DFT results

With DFT-HSE06, we obtain for In substituting for Ga in W2Rh9Ga (P4/mmm) (1 in 4) a density of states within about 0.4 eV of the Fermi energy of 0.420 states/eV per atom.
Calculations on Pd substituting for Co in CoAg4Al3 (Pmm2) (1 in 4) with WC yield a density of states within about 0.4 eV of the Fermi energy of 0.424 states/eV per atom.
With DFT-HSE06, we obtain for Nd2CN2O2 (P-3m1) a calculated energy band gap of 4.56 eV.
Calculations on the (001) surface of RuN2 (Pnnm) (4.0 Å film) with PBEsol+DMFT yield a long-time d-shell moment in the paramagnet (maximum over sites) of 0.171 Bohr magnetons, a max. instantaneous d moment of 1.504 Bohr magnetons and a m*/m_band of 1.194.
With DFT-PBEsol, we obtain for KNa2CrO4 (#121) a single-crystal elastic constant C13 of 33.13 GPa, a single-crystal elastic constant C33 of 42.76 GPa, a single-crystal elastic constant C44 of 20.93 GPa, a maximum spin magnetic moment on a single atom of 0.774 Bohr magnetons, a Poisson's ratio from the Hill-averaged bulk and shear moduli of 0.316 and a polycrystalline longitudinal elastic wave velocity v_l of 4.901 km s⁻¹.
Calculations on a neutral Hf vacancy (V_Hf) in HfPt6Cu (#123) (relative to the pure elements, supercell of 32 atoms) with DFT-PBEsol yield a defect formation enthalpy ΔH_f of 5.61 eV.
With BEEF-vdW, we obtain for a neutral Tl vacancy in TlGeF2Br (P-1) (30-atom cell, from the pure elements) (remark: doubtful: it includes the strain energy of another functional's geometry) a defect formation enthalpy ΔH_f of 2.42 eV.
Calculations on Nb3AgHg (Fmm2) with r2SCAN+SOC yield an atomic volume of 18.3 Å3/atom.